Calculated properties

At the r2SCAN+rVV10 level, La₂SrAs₃ [P3̄m1, #164] shows a real relative permittivity (n² − k²) at 633 nm of 3.2 and an imaginary part of the dielectric constant at a wavelength of 633 nm of 5.2.

At the hybrid DFT (HSE06) level, AuMn₂Se₄ [Fd3̄m, #227] shows a theoretical Eg (one spin channel) of 1.07 eV.